r2SCAN meta-GGA run on CsTlIrF6 [P312] finished: principal EFG component V_zz at the Cs site = 0.26 ×10²¹ V/m², magnitude of the Cs quadrupole coupling constant = 0.021 MHz, highest NQR transition frequency for Cs = 0.005 MHz
r2SCAN meta-GGA run on Au₁₀CaPt₂ [#69] finished: principal EFG component V_zz at the Pt site = -17.3 ×10²¹ V/m², EFG asymmetry parameter η at the Pt site = 0.33
r2SCAN meta-GGA run on Y2Ir3Cu [R-3m] finished: principal EFG component V_zz at the Ir site = -23.8 ×10²¹ V/m², EFG asymmetry parameter η at the Ir site = 0.71, magnitude of the Ir quadrupole coupling constant = 470 MHz, highest NQR transition frequency for Ir = 254 MHz
r2SCAN meta-GGA run on Ca₃Ir₂Zn₃ [#62] finished: principal EFG component V_zz at the Ir site = 10.2 ×10²¹ V/m², EFG asymmetry parameter η at the Ir site = 0.98, magnitude of the Ir quadrupole coupling constant = 202 MHz, highest NQR transition frequency for Ir = 116 MHz
r2SCAN meta-GGA run on AuBa₆PdPt₂ [#146] finished: principal EFG component V_zz at the Au site = -5.30 ×10²¹ V/m², EFG asymmetry parameter η at the Au site = 0.00
r2SCAN meta-GGA run on Au₂CuV [#123] finished: principal EFG component V_zz at the Au site = -5.06 ×10²¹ V/m², EFG asymmetry parameter η at the Au site = 0.00, magnitude of the Au quadrupole coupling constant = 67.0 MHz, highest NQR transition frequency for Au = 33.5 MHz
r2SCAN meta-GGA run on AuCuSr₃ [#12] finished: principal EFG component V_zz at the Au site = -13.3 ×10²¹ V/m², EFG asymmetry parameter η at the Au site = 0.33
r2SCAN meta-GGA run on AlMnPt₂ [#139] finished: principal EFG component V_zz at the Pt site = -10.7 ×10²¹ V/m², EFG asymmetry parameter η at the Pt site = 0.23